First-principles data

With HSE06, we obtain for Zn2As2O7 (P21/c) a theoretical band-gap energy of 4.2 eV.
Calculations on BiAs3O6 (R-3m, #166) with HSE06 yield a theoretical band-gap energy of 4.7 eV.